First-principles data

## ZrO2(001) (monoclinic, clean surface), surface Zr atom (bonded to 6 O; 0.9 Å below the adsorbate-free surface's top heavy atom) beside reacted SiMe3Cl (split into C3H9Si (on O) and Cl (on Zr)), at a coverage of 0.93/nm²
PBEsol ΔSCF on r²SCAN+rVV10 geometries results
remark: its lab check passed, but had no case like this; the surface is metastable, as it has a lower form; its calibration, in a metal, may not carry over; other products may be lower; less sure for a transition metal in a compound
Zr 3d5/2 BE (vs. E_vac of the adsorbate-free surface, one-point calibration to experiment): 186.90 eV

## hydroxylated hexagonal La2O3(0001), with 10.0 OH per nm², Zr atom (in C4H13N2OZr; bonded to 2 N and O, and to 3 O of the surface) of the adsorbed product of the step O-Zr(NMe2)3* + H2O → O-Zr(NMe2)2(OH)* + HNMe2 (earlier: Zr(NMe2)4 binds at O-H and loses NMe2 as HNMe2), coverage 0.83 per nm²
PBEsol ΔSCF on r²SCAN+rVV10 geometries results
remark: its lab check passed, but had no case like this; one of several forms of this termination; the surface is metastable, as it has a lower form; its calibration, in a metal, may not carry over; the product may have lower forms; a little less sure, as it converged slowly; less sure for a transition metal in a compound
Zr 3d5/2 BE (vs. E_vac of the adsorbate-free surface, one-point calibration to experiment): 183.84 eV